Simulation summary

crystal; space group; theory; remark; ΔE_mix vs. I4/mcm TlAlPo2 and I4/mcm InAlPo2 [meV per atom]
TlInAl2Po4; I422; PET-MAD-S 1.6 (machine-learned potential); doubtful: the cell and its end members may not have kept one structure; 2.608